First-principles data

* a-InGaZnO4 cooled at a rate of 3 × 10¹² K/s, O atom (neighbours Ga at 1.83 Å (which has 4 O), Zn at 1.89 Å (4 O), Ga at 2.00 Å (4 O), In at 2.65 Å (6 O); 2.06 Å from the defect) at an O vacancy (charge +2; the missing O was bonded to 2 Ga and 1 Zn; nearest metals Ga at 1.9 Å, Zn at 1.9 Å, Ga at 2.0 Å, Zn at 3.2 Å and Zn at 3.3 Å), spectral broadening 1 eV, measured ZnO peak used as the energy calibration standard: r2SCAN with a full core hole (remark: not checked against measurements; a learned potential made the glass) oxygen K-edge photoabsorption cross section at peak 1 of 2 1.22 Mb, cross section at the 2nd of 2 maxima in the O K-edge NEXAFS 0.38 Mb